Within r2SCAN, an O atom (bonded to 2 In and 1 Ga; 3.75 Å from the defect) at an O vacancy holding one H (charge -1; as H on metal; the missing O was bonded to 3 In; nearest metals In at 1.6 Å, In at 1.9 Å, In at 2.1 Å, Zn at 3.0 Å and Zn at 3.3 Å) in amorphous InGaZnO4 of low density (4.75 g/cm³) (remark: not checked against measurements; a learned potential made the glass; it may ionize in a larger cell; metals trap two of the electrons, and in HSE06 such forms are almost never as stable as charge +1; without the cell's charged background, about 0.2 eV higher per unit of positive charge; with the core hole its sign may differ) is found to have an O 1s XPS binding energy shift (initial-state approximation) referenced to the mean of all O sites in the defect-free film of -0.74 eV and an O 1s binding energy shift without final-state effects, relative to the same atom in the absence of the defect of -0.30 eV.